First-principles data

Q: What does DFT (r2SCAN) give for tetragonal magnesium copper arsenide Mg2Cu6As5 (space group I4/mmm, No. 139)?
A: The electrons per atom (filled shells, Cu 3d) is 9.7, the band centre from the Fermi level (filled shells, Cu 3d) is -3.30 eV, the electrons per atom (filled shells, As 4s) is 1.8, the band centre from the Fermi level (filled shells, As 4s) is -11.50 eV, the electrons per atom (filled shells, As 4p) is 4.2 and the band centre from the Fermi level (filled shells, As 4p) is -3.96 eV.